DFT results

substitutional palladium on an nickel site in a-Ni₅₀Ta₅₀ (mean over sites) was studied in PBEsol on r2SCAN geometries (remark: not checked against measurements; a learned potential made the glass; only 2 sites gave a value), where its substitution energy (against bulk Pd and bulk Ni) equals 0.17 eV.
Within r2SCAN+rVV10 on rescaled rev-vdW-DF2 geometries, a single Mg_Si substitution 0.3 Å below the Si-terminated (021) surface of C49-TiSi₂ (axes a < c < b) (remark: the same calculation in rev-vdW-DF2 missed its lab check on pure metals; the real surface would probably be partly covered by its own adatoms) is found to have a substitution energy (Mg taken from solid Mg, Si returned to solid Si) of 0.13 eV and a segregation energy (from the like site 5.1 Å deep, negative if this site is favored) of -1.04 eV.